Computed values

[RPBE at r²SCAN's lattice] monoclinic zirconium(IV) oxide in P2_1/c, Be at the Zr position (Be_Zr), C1 geometry, q = -2: mean distance from Be to 3 O neighbours (for the defect's Be) = 1.559 Å